Simulation summary

[r2SCAN] F₅HfTl (space group Amm2): calculated density = 7.48 g/cm3, energy above the lowest-energy combination of other phases = 182 meV atom⁻¹, cohesive energy (E_coh) = 5.17 eV/atom
[HSE06] Au₅BrS₂ (space group Cmme): calculated bandgap = 2.44 eV
[r2SCAN] CCr₃Zn₂ (space group P-3m1): calculated density = 6.59 g/cm3, energy above the lowest-energy combination of other phases = 124 meV atom⁻¹, cohesive energy (E_coh) = 3.44 eV/atom, N(EF) = 0.44 per eV per atom
[r2SCAN] AlHfNi (space group Pnma): mean atomic volume = 15.5 A^3/atom
[HSE06] BS₃Tl (space group P2₁/c): calculated bandgap = 2.53 eV
[r2SCAN] B₂Os₃Re (space group P3m1): E_form = -0.20 eV/atom
[r2SCAN] Hf₂Ti₆Zr (space group P6/mmm): calculated density = 7.13 g/cm3, cohesive energy (E_coh) = 5.16 eV/atom, N(EF) = 0.84 per eV per atom
[r2SCAN] Cu₂S₂Se₂SnZn (space group Fmm2): mean atomic volume = 21.4 A^3/atom
[r2SCAN+U+V] CoFe2O2F4 (space group P42/mnm), element: Co: mean U_LR (r2SCAN) = 7.22 eV, average intersite interaction V with the ligands from r2SCAN linear-response theory = 1.03 eV
[r2SCAN+rVV10] Br₉Cs₂K₂Rb₅ (space group Amm2): E_form = -1.92 eV/atom
[r2SCAN] Ba₂Na₃O₁₂Os₂ (space group Pmm2): calculated bandgap = 0.00 eV
[PBE] CaFeO3 (space group Pnma): net spin moment = 0.68 Bohr magnetons per atom